Simulation summary

LDA predicts that a neutral native aluminum interstitial in triclinic Al₁₁FeLa [No. 2] (26-atom host supercell) has an electronic density of states near the Fermi level (within about 0.4 eV) of 0.457 states/eV per atom.
r2SCAN+SOC predicts that bromine replacing nitrogen in marcasite-type ruthenium dinitride (1 of 16 replaced) has an electronic density of states near the Fermi level (within about 0.4 eV) of 0.398 states/eV per atom.
r2SCAN+SOC predicts that orthorhombic RhNbSi [No. 62] has an electronic density of states near the Fermi level (within about 0.4 eV) of 0.372 states/eV per atom.
PBEsol predicts that a neutral missing gold atom in tetragonal BiAuSr₂ [No. 123] (32-atom host supercell) has an electronic density of states near the Fermi level (within about 0.4 eV) of 0.350 states/eV per atom.
rMGGAC predicts that silicon replacing selenium in 1T-platinum(IV) selenide [No. 164] (1 of 18 replaced) has an electronic density of states near the Fermi level (within about 0.4 eV) of 0.110 states/eV per atom.
vdW-DF predicts that hexagonal HfScN₂ [No. 194] has an electronic density of states near the Fermi level (within about 0.4 eV) of 0.278 states/eV per atom.
PBEsol gives BaIr2GaSn [P4/nmm] an electronic density of states near the Fermi level (within about 0.4 eV) of 0.473 states/eV per atom.
PBEsol gives antimony replacing sulfur in rhombohedral EuRbS₂ [No. 166] (1 of 14 replaced) an electronic density of states near the Fermi level (within about 0.4 eV) of 1.885 states/eV per atom, a spin polarization near EF of 98.18 %, a net spin magnetisation per cell of 47 μB and a largest local magnetic moment (spin contribution) of 6.578 μB.
TM gives trigonal SnPd₆La₂ [No. 147] (remark: doubtful: the average over energy may be far from the value at the Fermi level itself, and can even change the other way) an electronic density of states near the Fermi level (within about 0.4 eV) of 0.524 states/eV per atom.
HSE06 predicts that a neutral missing indium atom (site 2 of 4) in tetragonal Bi₂SnIn₉ [No. 123] (24-atom host supercell) has an electronic density of states near the Fermi level (within about 0.4 eV) of 0.469 states/eV per atom.
r2SCAN predicts that a neutral Fe interstitial in EuFe4Sb12 [Im-3] (34-atom cell) (remark: not the ground state; doubtful) has an electronic density of states near the Fermi level (within about 0.4 eV) of 0.455 states/eV per atom, a spin polarization near EF of 59.30 %, a net spin magnetisation per cell of 18 μB and a largest local magnetic moment (spin contribution) of 6.974 μB.
TM gives tungsten replacing niobium in tetragonal Rh₂NbTa₅ [No. 115] (1 of 4 replaced) an electronic density of states near the Fermi level (within about 0.4 eV) of 0.731 states/eV per atom.
HSE06 predicts that S substituting for N (4-fold site) in Nb4N5 [I4/m] (1 in 20) has an electronic density of states near the Fermi level (within about 0.4 eV) of 0.218 states/eV per atom.
optB86b-vdW gives In substituting for Al (next to 6 Al, 3 Cu and 3 W) in WMoCu2Al8 [P312] (1 in 24) an electronic density of states near the Fermi level (within about 0.4 eV) of 0.575 states/eV per atom.
OFR2 gives trigonal Cu₅Ni₂Co₃ [No. 156] an electronic density of states near the Fermi level (within about 0.4 eV) of 0.715 states/eV per atom, a spin polarization near EF of -52.34 % and a largest local magnetic moment (spin contribution) of 1.760 μB.
r2SCAN+rVV10 predicts that a neutral K vacancy in K2VFCl4 [P4/mmm] (32-atom cell) has an electronic density of states near the Fermi level (within about 0.4 eV) of 0.237 states/eV per atom, a spin polarization near EF of 100 %, a net spin magnetisation per cell of 7 μB and a largest local magnetic moment (spin contribution) of 1.449 μB.
SG4 predicts that nickel replacing palladium in orthorhombic PdPtSi [No. 62] (1 of 8 replaced) has an electronic density of states near the Fermi level (within about 0.4 eV) of 0.201 states/eV per atom.
HSE06 gives zirconium replacing titanium in tetragonal Ir₅TiMg₂B₂ [No. 127] (1 of 4 replaced) (remark: doubtful) an electronic density of states near the Fermi level (within about 0.4 eV) of 0.170 states/eV per atom.
HSE06 predicts that trigonal NbTaVC₃ [No. 156] has an electronic density of states near the Fermi level (within about 0.4 eV) of 0.309 states/eV per atom, an isotropic shear modulus μ (Hill approximation) of 234.7 GPa, a Hill-averaged Young's modulus of 571.3 GPa, a C11 of 637.2 GPa, a C12 of 175.0 GPa and a C13 of 198.8 GPa.
PBEsol predicts that a neutral Ir vacancy in IrB [P63/mmc] (32-atom cell) has an electronic density of states near the Fermi level (within about 0.4 eV) of 0.204 states/eV per atom.
r2SCAN+SOC gives a neutral missing zinc atom in orthorhombic ZnPt₂Rh [No. 65] (32-atom host supercell) an electronic density of states near the Fermi level (within about 0.4 eV) of 0.759 states/eV per atom.
MGGAC predicts that tetragonal InAg₂Zr [No. 99] has an electronic density of states near the Fermi level (within about 0.4 eV) of 0.569 states/eV per atom.
HLE17 gives orthorhombic Ru₂WNbO₈ [No. 47] an electronic density of states near the Fermi level (within about 0.4 eV) of 0.606 states/eV per atom.
PBEsol predicts that cubic ZnFe₄Ta [No. 216] has an electronic density of states near the Fermi level (within about 0.4 eV) of 0.812 states/eV per atom, a spin polarization near EF of -9.71 % and a largest local magnetic moment (spin contribution) of 1.541 μB.